Relaxed structures from a DFT study of the aqueous cleavage of the Si-Br bond of Si(SiH3)3-Br (a cluster model of silicon after a halogen's etch) by F⁻; no further explicit waters

They can include metastable forms and fragments. Learned potentials proposed many of the starting structures.

The reactants' complex (1 Br, 1 F, 9 H and 4 Si atoms, charge -1, singlet), relaxed in B3LYP-D4 in a continuum of water:
15
pbc="F F F"
Si 0.105 1.727 -1.26
Si -0.418 0.219 0.458
Si -2.257 -1.143 -0.06
Si 1.419 -1.007 1.249
Br -1.101 1.52 2.234
F 4.155 0.649 -1.499
H 1.181 2.646 -0.812
H 0.556 0.975 -2.459
H -1.108 2.515 -1.599
H -2.607 -1.974 1.12
H -1.913 -2.028 -1.203
H -3.418 -0.292 -0.425
H 0.984 -1.842 2.399
H 2.49 -0.079 1.691
H 1.931 -1.885 0.166

The products' complex (1 Br, 1 F, 9 H and 4 Si atoms, charge -1, singlet), relaxed in B3LYP-D4 in a continuum of water:
15
pbc="F F F"
Si 1.601 -0.412 1.579
Si 0.391 0.096 -0.362
Si -0.761 -1.705 -1.322
Si -0.767 2.133 -0.324
Br -1.788 -0.428 1.646
F 1.615 0.397 -1.492
H 3.066 -0.339 1.281
H 1.335 -1.789 2.067
H 1.342 0.553 2.678
H -2.172 -1.369 -1.642
H -0.729 -2.918 -0.465
H -0.105 -2.076 -2.615
H -2.179 1.991 -0.762
H -0.733 2.78 1.012
H -0.115 3.084 -1.278
